cubic boron arsenide (F4̄3m), chromium incorporated on the boron sublattice (CrB), in its lowest form at each charge
functional: HSE06 hybrid DFT
remark: a charge isn't stable at this strain; not checked against measurements
(+1/0) transition level above the valence band maximum under +2% biaxial (001) in-plane strain, for the lowest-energy orientation: -0.001 eV